Calculated properties

According to HSE06, HgSnS2 in P4/mmm has a calculated band gap Eg of 0.00 eV. At the GFN1-xTB (tight binding) level, In4AsN3 in P-43m (+0.75% uniaxial strain along [111]) (remark: without LO-TO splitting) shows a highest Γ-point phonon frequency of 413 cm^-1.